[HSE12s] Hf2SbTi [P4/mmm]: net moment = 0.53 μB per atom
[OFR2] MoTa4 [R-3m]: volume = 17.2 Å³ per atom